DFT results

At the BLYP level, NbVO4 in Cmmm shows a near-Fermi-level density of states (DOS, window half-width ≈ 0.2 eV) of 0.609 states/eV per atom, a spin polarization around the Fermi energy of 85.43 % and a largest on-site spin moment of 1.629 μB.
According to SCAN, HfCoIrSi2 in Cmme has a near-Fermi-level density of states (DOS, window half-width ≈ 0.2 eV) of 0.339 states/eV per atom, a spin polarization around the Fermi energy of 3.37 % and a largest on-site spin moment of 0.488 μB.